Simulation summary

Calculations on rutile TiO2 ((101) film strained 50% of the way to the lattice of RuO2, space group P21/c, the ideal rutile cell's axes, single domain at 0 K and fixed strain) with DFT-LDA (remark: the same calculation in r2SCAN+rVV10 missed its lab check; functionals disagree over twofold along one direction; undoped rutile TiO2 comes out much too soft) yield a mean static permittivity of 205, a static permittivity normal to the film of 268, a static permittivity along a of 190, a static permittivity along b of 153 and a static permittivity along c of 271.
Calculations on silicon on the carbon site in 4H-SiC (4H polytype, charge 0, C3v symmetry, local vibrational mode: the highest of 2, mainly a stretch of Si-Si, in a phonon gap) with DFT (r2SCAN) yield a share of the mode's kinetic energy (on the defect's Si) of 0.44, a share of the mode's kinetic energy (on a Si 2.15 Å from the defect's Si) of 0.26, a share of the mode's kinetic energy (on a Si 2.14 Å from the defect's Si, the higher in share of 2 such) of 0.10, a share of the mode's kinetic energy (on a Si 2.14 Å from the defect's Si, the lower in share of 2 such) of 0.03 and an angle of the motion from the c axis (for the defect's Si) of 14 degrees.
Calculations on chlorine abstraction from adsorbed Al(N(CH3)2)3Cl by the aluminum-terminated (110) face of gamma-TiAl to leave Al(N(CH3)2)3 and Cl on the surface with optB88-vdW//rev-vdW-DF2 (remark: the same calculation in rev-vdW-DF2 missed its lab check) yield an activation barrier from the adsorbed reactant of 0.98 eV.
With r²SCAN+rVV10, we obtain for SnCl4 adsorbed on Si(110) covered by a monolayer of hydrogen (one atom bound to each uppermost Si) (1.25 nm² periodic slab model) a shortest distance from the molecule's Sn to the surface's H of 3.23 Å.
Calculations on the reaction OH* + iPrOH → OiPr* + H2O (iPrOH = isopropanol) on amorphous HfO2 with 6.7 OH per nm² (1.19 nm² cell) with HSE06-D3(BJ)//r²SCAN+rVV10 (remark: not checked against measurements; one patch of a glass that a learned potential made) yield a reaction energy (from the separated reactants to the adsorbed products) of -1.04 eV, a reaction energy (from the separated reactants to the separated products) of -0.16 eV and a desorption energy of the gaseous product of 0.88 eV.
Calculations on the CH2CHCO* + O* → CHCHCO* + OH* step on the (0001) surface of Ru with optB88-vdW//rev-vdW-DF2 (remark: not checked against measurements) yield a reaction energy (each species adsorbed separately) of 0.38 eV.
With LAK on r²SCAN geometries, we obtain for an O atom (bonded to 1 In, 2 Ga and 1 Zn; 2.97 Å from the defect) at an O vacancy (charge +2; the missing O was bonded to 1 In, 1 Ga and 2 Zn; nearest metals Zn at 2.0 Å, Ga at 2.1 Å, Zn at 2.1 Å, In at 2.9 Å and Zn at 3.1 Å) in low-density amorphous InGaZnO4 (4.75 g/cm³) (remark: such values missed their lab check; a learned potential made the glass) a quadrupole coupling C_Q of ¹⁷O of -3.48 MHz.
With PBEsol ΔSCF on r²SCAN+rVV10 geometries, we obtain for a Hf atom (in HfI3; bonded to 3 I, and to 2 O and 2 Ir of the surface) of reacted HfI4 (split into HfI3 (on Ir and O) and I (on Ir)) on O-covered Ir(111) (0.25 ML, fcc sites, 2×2) (0.98 nm⁻² coverage) (remark: its lab check passed, but had no case like this; its calibration, in a metal, may not carry over; other products may be lower; less sure for a transition metal in a compound) a core-level Hf 4f7/2 binding energy (from the Fermi level, calibrated to one measured line) of 15.13 eV.